Simulation summary

tetragonal V-Au compound VAu₃ (I4/mmm, tetragonal), neutral vacancy on the vanadium sublattice, 32-site supercell
functional: r2SCAN
density of states N(E) averaged over approximately E_F ± 0.4 eV: 0.628 states/eV per atom
spin polarization near the Fermi level: 4.45 %
total spin moment m_s of the cell: 2.76 μB
maximum site-projected spin moment: 2.571 μB

PtGeTe (Pca21), (010) surface, 12.6 Å film
functional: r2SCAN
ionisation energy: 5.11 eV

open-framework elemental silicon (Si24), substitutional Bi atom (site 1 of 3), 1/60 substitution
functional: PBEsol
theoretical maximum gap around the Fermi energy: 0.203 eV
theoretical energy separation between the highest filled and lowest empty states: 0.000 eV
experiment: undoped Si (Si24, orthorhombic, Cmcm): band gap 1.3 eV (direct, approximate value)

rhombohedral strontium gold silicide (SrAu₆Si) (R3̄m, rhombohedral), (101̄0)-oriented surface, 3.9 Å thick film
functional: PBEsol
electron work function: 4.26 eV

tetragonal Ti-Ir-Ga compound TiIr₂Ga (I4/mmm, tetragonal)
functional: PET-MAD-S 1.6 (machine-learned potential)
bulk modulus B: 219 GPa

triclinic As₇Cu₄NP₄ (P1, triclinic)
functional: r2SCAN
average distance from As to its 2 nearest neighbors: 2.323 Å

Ti3Ru2Pt (P4/mmm), (101) surface, 11.7 Å film
functional: HSE06
remark: doubtful: it includes the strain energy of another functional's geometry
specific surface energy: 2.52 J/m^2

Ba3Hg10In (C2/m), Ag substituting for Hg (10-fold site), 1 in 20
functional: r2SCAN
unit-cell edge length a: 16.02 Å
b lattice parameter: 10.10 Å
cell length c: 5.215 Å
doped-site bond distance d_avg, averaged over the 10 nearest neighbours: 3.258 Å
lattice volume change on a per-atom basis: -0.801 %

calcium manganese iodide (Ca₂MnI₆), Br substituting for I in a sheet, 1/24 substitution
functional: PBEsol
total spin moment m_s of the cell: 20 μB
maximum site-projected spin moment: 4.505 μB

hexagonal scandium monosulphide (ScS) (P6₃/mmc, hexagonal)
functional: r2SCAN
ΔH_f: -2.16 eV per atom
experiment: ScS (NaCl type, Fm-3m): formation enthalpy -413 kJ/mol (298 K)

Co5Al2Ga4 (Imm2)
functional: r2SCAN
density of states N(E) averaged over approximately E_F ± 0.4 eV: 0.440 states/eV per atom
mixing energy relative to Co₅Ga₆ and Co₅Al₆ in the Immm structure: -8.683 meV atom⁻¹

tetragonal La-Au-Ag compound LaAu₂Ag₂ (1 0 0) (I4/mmm, tetragonal), 6.0 Å thick film
functional: PBEsol
electron work function: 3.66 eV